Relaxed structures from a DFT study of S on O's site next to interstitial Ga in Ga2O3 (C2/m); on the Ga site with 4 O at 1.84 to 1.87 Å and the O site with 3 Ga at 1.84 to 1.94 Å

They can include metastable forms, forms that only their symmetry keeps from distorting, and reference structures, such as a clean host or a free molecule. Many lattices were held, and may come from another functional. Learned potentials proposed many of the starting structures, and made any amorphous part.

A supercell with the defect (69 Ga, 101 O and 1 S atoms, charge +3), relaxed in r2SCAN:
171
Lattice="-3.3507 -4.5598 -11.2842 -1.3888 -12.1593 5.641 -10.8679 6.0797 -5.6454" pbc="T T T"
Ga -13.533 -1.516 -15.256
Ga -13.502 1.525 -15.251
O -13.054 -4.553 -13.499
O -13.059 -1.553 -13.487
O -13.024 1.496 -13.459
Ga -10.161 -3.012 -12.946
Ga -10.198 0.054 -12.925
O -9.169 -4.539 -12.68
O -9.191 -1.467 -12.647
Ga -13.359 -6.097 -12.404
Ga -13.386 -3.064 -12.317
Ga -13.387 -0.047 -12.346
O -11.475 -6.081 -11.681
O -5.411 -4.552 -11.629
O -11.495 -3.042 -11.642
O -11.53 -0.003 -11.618
O -13.546 -7.591 -11.072
O -7.442 -6.081 -10.946
O -13.52 -4.601 -10.939
O -7.446 -3.001 -10.941
O -13.541 -1.521 -10.946
Ga -11.634 -7.575 -10.363
Ga -5.555 -6.079 -10.258
Ga -11.632 -4.561 -10.255
Ga -5.598 -3.055 -10.24
Ga -11.653 -1.545 -10.248
Ga -11.785 1.443 -10.127
O -9.756 -7.604 -9.914
O -3.655 -6.067 -9.875
O -9.741 -4.541 -9.929
O -9.764 -1.5 -9.9
O -9.86 1.505 -9.835
Ga -8.773 -6.073 -9.651
Ga -8.773 -9.124 -9.633
Ga -8.767 -3.019 -9.628
Ga -8.8 0.034 -9.602
O -11.994 -9.149 -9.314
O -12.012 -12.124 -9.073
O -5.931 -7.598 -9.09
O -11.936 -6.087 -9.108
O -5.965 -4.571 -9.092
O -12.041 -3.056 -9.086
O -5.923 -1.486 -9.103
O -12.109 -0.072 -9.039
O -12.126 3.021 -9.045
S -14.02 -7.658 -7.955
O -8.339 -6.089 -7.858
O -8.281 -3.036 -7.862
O -8.333 -12.148 -7.84
O -8.331 -9.112 -7.828
O -8.273 0.027 -7.846
Ga -11.884 -9.064 -7.56
Ga -5.383 -10.666 -7.359
Ga -5.382 -7.588 -7.363
Ga -11.616 -6.098 -7.288
Ga -5.487 -4.584 -7.334
Ga -11.559 -3.056 -7.313
Ga -5.475 -1.513 -7.325
Ga -11.569 -0.029 -7.281
Ga -11.557 3.023 -7.302
O -4.428 -12.181 -7.012
O -4.441 -6.065 -6.997
O -10.582 -4.594 -7.008
O -4.507 -3.052 -7.046
O -10.553 -1.538 -7.024
O -10.583 1.496 -6.992
O -10.603 4.561 -6.993
O -10.674 -10.482 -6.943
O -4.468 -9.127 -6.928
O -10.682 -7.711 -6.934
Ga -8.678 -13.683 -6.693
Ga -8.681 -10.648 -6.745
Ga -8.691 -7.576 -6.747
Ga -8.684 -4.546 -6.726
Ga -8.653 -1.516 -6.711
Ga -2.685 -3.15 -6.569
Ga -8.698 1.489 -6.622
O -6.778 -13.641 -6.013
O -6.751 -10.607 -6.017
O -6.745 -7.63 -6.017
O -6.808 -4.606 -6.024
O -6.781 -1.514 -6.008
O -6.765 1.527 -5.997
O -12.761 -9.188 -5.875
O -12.888 -6.038 -5.898
O -8.839 -12.063 -5.279
O -8.989 -9.125 -5.272
O -8.845 -6.185 -5.287
O -8.828 -3.058 -5.325
O -8.828 0 -5.283
O -8.832 3.045 -5.255
Ga -10.893 -9.155 -5.202
O -2.751 -4.576 -5.247
O -2.728 -1.551 -5.25
Ga -6.464 -9.121 -4.868
Ga -6.96 -6.068 -4.657
Ga -6.966 -12.171 -4.644
Ga -6.972 -3.036 -4.617
Ga -6.942 0.004 -4.589
Ga -6.948 3.043 -4.56
Ga -13.176 -7.549 -4.457
O -5.084 -15.234 -4.32
Ga -4.132 -13.681 -4.295
O -5.072 -12.094 -4.285
O -11.15 -4.577 -4.251
O -5.067 -3.056 -4.305
O -11.16 -1.517 -4.272
O -5.03 0.004 -4.304
O -4.816 -9.134 -4.158
O -11.258 -7.634 -4.217
O -5.068 -6.148 -4.243
O -11.176 1.522 -4.241
Ga -10.216 -6.137 -3.993
Ga -10.163 -3.045 -4.028
Ga -4.09 -1.535 -3.956
Ga -10.17 0.004 -3.987
Ga -3.88 -10.709 -3.916
Ga -3.894 -7.55 -3.924
Ga -4.122 -4.583 -3.945
O -7.301 -4.596 -3.485
O -7.296 -1.521 -3.456
O -7.315 -10.49 -3.419
Ga -8.643 -9.126 -3.442
O -7.311 -7.767 -3.432
O -7.293 1.522 -3.431
O -9.641 -3.044 -2.281
O -3.508 -7.568 -2.156
O -9.69 -6.138 -2.234
O -3.57 -4.562 -2.205
O -3.575 -1.52 -2.207
O -3.57 1.534 -2.193
O -3.501 -10.625 -2.141
O -9.782 -9.125 -2.112
Ga -6.806 -4.549 -1.721
Ga -6.791 -1.508 -1.694
Ga -6.762 -10.648 -1.578
Ga -6.748 -7.594 -1.601
O -5.798 -12.181 -1.424
O -5.777 -9.123 -1.373
O -5.805 -6.067 -1.416
O -11.945 -4.546 -1.383
O -5.815 -3.04 -1.407
Ga -10.016 -4.566 -1.142
Ga -3.923 -0.003 -1.056
Ga -3.869 -9.086 -1.022
Ga -10.114 -7.579 -0.99
Ga -3.901 -6.057 -1.018
Ga -3.913 -3.036 -1.046
Ga -3.928 -12.068 -0.915
O -8.147 -4.578 -0.454
O -8.148 -7.618 -0.377
O -2.032 -3.04 -0.35
O -2.005 -9.11 -0.337
O -2.025 -6.071 -0.331
O -10.227 -6.09 0.335
O -4.102 -10.614 0.388
O -4.084 -7.594 0.356
O -4.088 -4.559 0.354
Ga -8.287 -6.124 0.937
Ga -2.19 -7.589 1.038
Ga -2.199 -4.553 1.029
Ga -2.179 -10.619 1.078
O -6.425 -9.118 1.369
O -6.396 -6.093 1.364
Ga -5.439 -10.637 1.69
Ga -5.411 -7.612 1.655
O -2.58 -9.099 2.195
O -2.582 -6.073 2.198
O -2.623 -12.105 2.273
Ga -2.095 -9.124 3.949
Ga -2.093 -12.142 4.029
